Computed values

According to HSE06 hybrid DFT, Hf2N2O (space group I4/mmm) has a calculated electronic band gap of 3.0 eV. According to r2SCAN meta-GGA, SrCs$_{2}$H$_{4}$ (space group I4/mmm, No. 139) has an atomic volume of 26 Å³ per atom.